a free-standing (001) film of 8 cation layers cut from polar orthorhombic (Pca21) Hf0.5Zr0.5O2, polar axis c, Hf and Zr in alternate planes, with 1 × (F⁻ added on the positive face and O replaced by F on the negative face) per 26 Å² cell
functional: r²SCAN+rVV10
remark: not checked against measurements; the k-mesh can miss a band edge
electron affinity E<sub>vac</sub> − E<sub>C</sub> (bulk E<sub>C</sub>, surface with positive bound polarization charge): 2.22 eV
electron affinity from the bulk CBM at the negative polar surface: 2.99 eV

a free-standing (101) film of 5 cation layers cut from tetragonal (P42/nmc) HfO2, indexed on a 3.6 × 3.6 × 5.2 Å cell, with 3 HCl taken up on each face per 45 Å² cell
functional: r²SCAN+rVV10
remark: not checked against measurements; it may have no barrier to the lower form; some molecules are loosely bound and turn easily; sensitive to the arrangement of H; only metastable; the k-mesh can miss a band edge
electron affinity E<sub>vac</sub> − E<sub>C</sub> (bulk E<sub>C</sub>, avg. of both faces): 3.34 eV

a free-standing (-101) film of 8 cation layers cut from monoclinic (P21/c) ZrO2, with 1 H2O taken up on each face per 35 Å² cell
functional: r²SCAN+rVV10
remark: not checked against measurements; sensitive to the arrangement of H; the k-mesh can miss a band edge
electron affinity E<sub>vac</sub> − E<sub>C</sub> (bulk E<sub>C</sub>, avg. of both faces): 2.84 eV